Simulation summary

formula  system  method  remark  result
amorphous Si3N4, surface groups: 4.3 NH2/nm² + 4.3 NH/nm²  reaction [C4H10N]H* + HfCp(NMe2)3 → [C4H10N]Hf(C5H5)(NMe2)2* + HNMe2 (HfCp(NMe2)3 = (cyclopentadienyl)tris(dimethylamido)hafnium) at a full inhibitor layer of butylamine (bound by BuNH2 → C4H11N*; 1.7 per nm²), less one molecule per cell,, 1.16 nm² cell, gas at 10 Pa  transition-state theory on r²SCAN+rVV10  not checked against measurements; its edge-sharing tetrahedra may be unusually reactive; one patch of a glass that a learned potential made; the slab has a lower form; with estimated vibrations  activation energy for reaction out of the adsorbed state from the Arrhenius equation at 250 °C 0.59 eV; log10 A (s⁻¹), reaction from the adsorbed state, 250 °C 11.8; log10 k_fwd (k_fwd in s⁻¹, adsorbed reactant) at 250 °C 6.1; base-10 logarithm of the reverse rate coefficient in s⁻¹ at 250 °C 12.4; decadic logarithm of the reaction probability per incident molecule at 250 °C -2.8
a-SiO2 with an OH site density of 4.1 sites/nm²  reaction Ru(C6H6)(chd) → Ru(C6H6)* + chd (Ru(C6H6)(chd) = (benzene)(1,3-cyclohexadiene)ruthenium) at a full inhibitor layer of (dimethylamino)trimethylsilane (bound by SiMe3(NMe2) + H* → SiC3H9* + C2H7N; 2.8 per nm²), 1.45 nm² cell, gas at 10 Pa  transition-state theory on r²SCAN+rVV10  not checked against measurements; a higher saddle may lie on the way; from a constrained structure, not a true saddle; one patch of a glass that a learned potential made; the constraint may raise the top; the slab has a lower form; the true top may be higher; with estimated vibrations  activation energy for reaction out of the adsorbed state from the Arrhenius equation at 250 °C 4.49 eV; log10 A (s⁻¹), reaction from the adsorbed state, 250 °C 12.8; log10 k_fwd (k_fwd in s⁻¹, adsorbed reactant) at 250 °C -30.4; decadic logarithm of the reaction probability per incident molecule at 250 °C -43.3
a-HfO2 with an OH site density of 6.7 sites/nm²  reaction [C2H3O2]* + HfCp2Me2 → Me* + [C2H3O2]Hf(C5H5)2Me* (HfCp2Me2 = bis(cyclopentadienyl)dimethylhafnium) at a full inhibitor layer of acetic acid (bound by AcOH + OH* → C2H3O2* + H2O; 6.7 per nm²), 1.19 nm² cell, gas at 10 Pa  transition-state theory on rev-vdW-DF2//r²SCAN+rVV10  not checked against measurements; from a constrained structure, not a true saddle; one patch of a glass that a learned potential made; with estimated vibrations  activation energy for reaction out of the adsorbed state from the Arrhenius equation at 250 °C 1.85 eV; log10 k_fwd (k_fwd in s⁻¹, adsorbed reactant) at 250 °C -6.5; base-10 logarithm of the reverse rate coefficient in s⁻¹ at 250 °C 11.6; log10 of forward reaction events per site per second at 250 °C, disregarding the reverse reaction -14.5
bare W(110)  reaction MoOCl4 → MoOCl3* + Cl* at a full inhibitor layer of acetic acid (bound by AcOH → C2H3O2* + ½ H2; 7.4 per nm²), 1.48 nm² cell, gas at 10 Pa  transition-state theory on optB88-vdW//r²SCAN+rVV10  not checked against measurements; each molecule is taken to wait as the bound ion; from a constrained structure, not a true saddle; the adsorbed precursor is ionized, so this holds only at about one per cell; the inhibitors move aside, over an unknown barrier; the top may be a constrained point on the way into the layer; with estimated vibrations  activation energy for reaction out of the adsorbed state from the Arrhenius equation at 400 °C 2.76 eV; log10 k_fwd (k_fwd in s⁻¹, adsorbed reactant) at 400 °C -8.8; log10 of forward reaction events per site per second at 400 °C, disregarding the reverse reaction -8.8
a-Al2O3 with an OH site density of 7.2 sites/nm²  reaction O-H* + MoCl5 → O-MoCl4* + HCl at a full inhibitor layer of benzotriazole (bound by benzotriazole + OH* → C6H4N3* + H2O; 3.6 per nm²), less one molecule per cell,, 1.11 nm² cell, gas at 10 Pa  transition-state theory on r²SCAN+rVV10  not checked against measurements; from a constrained structure, not a true saddle; one patch of a glass that a learned potential made; the slab has a lower form; the true top may be higher; with estimated vibrations  activation energy for reaction out of the adsorbed state from the Arrhenius equation at 400 °C 1.15 eV; log10 A (s⁻¹), reaction from the adsorbed state, 400 °C 12.6; log10 k_fwd (k_fwd in s⁻¹, adsorbed reactant) at 400 °C 3.9; decadic logarithm of the reaction probability per incident molecule at 400 °C -3.6
bare Ru(0001) surface  reaction Hf(NMe2)4 → C8H23HfN4* + H* (by C-H scission; Hf(NMe2)4 = tetrakis(dimethylamido)hafnium) at a full inhibitor layer of benzotriazole (bound by benzotriazole → C6H5N3*; 1.9 per nm²), less one molecule per cell,, 1.57 nm² cell, gas at 10 Pa  transition-state theory on rev-vdW-DF2//r²SCAN+rVV10  not checked against measurements; with estimated vibrations  activation energy for reaction out of the adsorbed state from the Arrhenius equation at 250 °C 0.34 eV; log10 k_fwd (k_fwd in s⁻¹, adsorbed reactant) at 250 °C 9.8; base-10 logarithm of the reverse rate coefficient in s⁻¹ at 250 °C 5.8; decadic logarithm of the reaction probability per incident molecule at 250 °C 0.0